Simulation summary

compound & space group & system & method & remark & binding energy of the solute–vacancy pair (positive values mean binding) [eV] \\
\hline
TiSi & Pnma & Mn migration by the vacancy mechanism, on Ti's site, paired with a vacancy of Ti, axes b < c < a & PBEsol on r2SCAN geometries & not checked against measurements & 0.24 \\
Pd$_{2}$Si & P$\bar{6}$2m & vacancy-mediated migration of Sc, substitutional on the Pd site, paired with V_Pd & PBEsol on r2SCAN geometries & not checked against measurements & 0.14 \\
Ru2Al3 & I4/mmm & Au migration by the vacancy mechanism, starting from Au on Al's site and a vacancy of Al, whose lowest pair has Au moved to Ru's site & optB86b-vdW on r2SCAN geometries & not checked against measurements; the host rearranges differently round the pair and the lone vacancy & 0.35 \\
HfN & Fm$\bar{3}$m & vacancy-mediated migration of Sn, substitutional on the Hf site, paired with V_Hf & RPBE on r2SCAN geometries & not checked against measurements & 0.13 \\
TiC & Fm-3m & Cd migration by the vacancy mechanism, on Ti's site, paired with a vacancy of Ti & optB86b-vdW on r2SCAN geometries & not checked against measurements & 2.72 \\
Ni2Si & Pnma & V migration by the vacancy mechanism, on Ni's site, paired with a vacancy of Ni, axes b < a < c & optB86b-vdW on r2SCAN geometries & not checked against measurements & 0.13 \\
Ta$_{2}$C & P$\bar{3}$m1 & vacancy-mediated migration of Nb, substitutional on the Ta site, paired with V_Ta & DFT (r2SCAN) & not checked against measurements & 0.06 \\
RuAl & Pm-3m & W migration by the vacancy mechanism, starting from W on Ru's site and a vacancy of Ru, whose lowest pair has W moved to Al's site & RPBE on r2SCAN geometries & not checked against measurements; the host rearranges differently round the pair and the lone vacancy & 0.72 \\
ZrC & Fm$\bar{3}$m & vacancy-mediated migration of Re, substitutional on the Zr site, paired with V_Zr & PBEsol on r2SCAN geometries & not checked against measurements & 1.26 \\
TiAlN2 & I41/amd & Sb migration by the vacancy mechanism, an ordered alloy, on N's site, paired with a vacancy of N & optB86b-vdW on r2SCAN geometries & not checked against measurements & 0.98 \\
NbN & P$\bar{6}$m2 & vacancy-mediated migration of Cr, substitutional on the Nb site, paired with V_Nb & optB86b-vdW on r2SCAN geometries & not checked against measurements & -0.19 \\
W$_{2}$C & P$\bar{3}$1m & vacancy-mediated migration of Ir, substitutional on the W site, paired with V_W & PBEsol on r2SCAN geometries & not checked against measurements & 0.45 \\
Ti$_{2}$N & P4$_{2}$/mnm & vacancy-mediated migration of Cr, substitutional on the Ti site, paired with V_Ti & RPBE on r2SCAN geometries & not checked against measurements & 0.24 \\
RuSi & Pm$\bar{3}$m & vacancy-mediated migration of Ga, substitutional on the Si site, paired with V_Si & PBEsol on r2SCAN geometries & not checked against measurements; may not be converged with the cell's size & -0.13 \\
IrAl & Pm$\bar{3}$m & vacancy-mediated migration of Si, substitutional on the Al site, paired with V_Al & DFT (r2SCAN) & not checked against measurements; the ideal crystal is unstable in this method & 0.38 \\
WC & P$\bar{6}$m2 & vacancy-mediated migration of Os, substitutional on the C site, paired with V_C & PBEsol on r2SCAN geometries & not checked against measurements; the host rearranges differently round the pair and the lone vacancy & 1.51 \\
PtAl$_{2}$ & Fm$\bar{3}$m & vacancy-mediated migration of Hf, substitutional on the Al site, paired with V_Al & PBEsol on r2SCAN geometries & not checked against measurements & 0.19 \\
NbB$_{2}$ & P6/mmm & vacancy-mediated migration of Au, substitutional on the Nb site, paired with V_Nb & DFT (r2SCAN) & not checked against measurements; the ideal crystal is unstable in this method & 1.02 \\
TaC & Fm-3m & Ir migration by the vacancy mechanism, on C's site, paired with a vacancy of C & PBEsol on r2SCAN geometries & not checked against measurements & 0.13 \\
ZrN & Fm$\bar{3}$m & vacancy-mediated migration of Ir, substitutional on the Zr site, paired with V_Zr & optB86b-vdW on r2SCAN geometries & not checked against measurements & 0.12 \\
RuTi & Pm$\bar{3}$m & vacancy-mediated migration of Y, substitutional on the Ti site, paired with V_Ti & PBEsol on r2SCAN geometries & not checked against measurements & 0.17 \\
ScAl & Pm$\bar{3}$m & vacancy-mediated migration of Ni, substitutional on the Sc site, paired with V_Sc & PBEsol on r2SCAN geometries & not checked against measurements; the whole cell distorts, so it may depend on the cell's size; may not be converged with the cell's size & 0.08 \\
Ta$_{2}$N & P$\bar{3}$1m & vacancy-mediated migration of Cr, substitutional on the Ta site, paired with V_Ta & PBEsol on r2SCAN geometries & not checked against measurements & 0.37 \\
Ti$_{2}$CN & I4$_{1}$/amd & vacancy-mediated migration of Ir, alloy with ordered site occupancy, diffusing atom at a Ti lattice site, forming a pair with a missing Ti atom & PBEsol on r2SCAN geometries & not checked against measurements & 0.40 \\